compound & symmetry & theory & electron-phonon resistivity at 300 K [micro-ohm cm] \\
\hline
ScCoNiB$_{2}$ & I$\bar{4}$m2, No. 119 & r²SCAN & 10 \\